InGa3Al4P6As2 (Cm, monoclinic) was studied in DFT (PBE), where its electron band mass equals 0.20 m0. yttrium aluminum indium nitride (Y2Al3InN6) (C2/m, monoclinic) was studied in PET-OMat-S (machine-learned potential), where its B_0 equals 184 GPa. In the lab, GeO2 (phase not stated) shows a formation enthalpy of -580 kJ/mol, or -2 eV/atom (298 K). Within revPBE, α-PbO2-type GeO2 (remark: doubtful: it includes the strain energy of another functional's geometry) is found to have a formation enthalpy of -1.4 eV atom⁻¹. Within WC, the (001) surface of tungsten molybdenum silicide (W2MoSi6) (C222, orthorhombic) (19.9 Å film) (remark: doubtful: it includes the strain energy of another functional's geometry) is found to have a specific surface energy of 2.2 J/m^2. Within LAK, the (001) surface of arsenopyrite FeAsS (8.0 Å film) (remark: doubtful: it includes the strain energy of another functional's geometry) is found to have a specific surface energy of 1.0 J/m^2. Hf2Zr2NbN5 (R3m) was studied in AM05, where its N(E) within ~0.4 eV of E_F equals 0.339 states/eV per atom. Within revTPSS, a neutral N-on-B antisite in BC2N (Pmm2) (32-atom cell, from the pure elements) (remark: doubtful: it includes the strain energy of another functional's geometry) is found to have a ΔE_f of 6.4 eV. Within PBEsol+D3(BJ), the (001) surface of InSe (Pnnm) (6.2 Å film) is found to have a VBM depth below vacuum of 5.4 eV. LaSeBr (Pnma, orthorhombic) was studied in PET-MAD-S 1.6 (machine-learned potential) (remark: without LO-TO splitting), where its highest optical phonon frequency at Γ equals 169 cm-1. The point defect Zn_Al (site 4 of 4) in Al4TeSe2S (P3m1, trigonal) (under +0.75% of biaxial strain in the (0001) plane (on the ordered crystal's own axes), 1 in 16) was studied in PBE+D3(BJ) (remark: doubtful: the moment doesn't fit the electron count, so bands are partly filled on this k-mesh), where its total spin magnetic moment of the cell equals 0.585 Bohr magnetons and its largest atomic spin magnetic moment equals 0.029 Bohr magnetons. The point defect I_Se (site 5 of 7) in ordered SnS0.25Se1.75 (P3m1, trigonal) (1 in 21) was studied in optB88-vdW, where its calculated HOMO-LUMO gap equals 0.000 eV. Within DFT (PBEsol), titanium nickel silicide (TiNiSi2) (Pmmn, orthorhombic) is found to have a unit cell dimension a of 3.847 angstrom, a b-axis lattice constant of 5.597 angstrom, a lattice parameter c of 4.852 angstrom, a D_calc of 5.173 g/cm^3, an average nearest-neighbor distance ⟨d_NN⟩ of 2.373 angstrom and a minimum distance between any two atoms of 2.297 angstrom.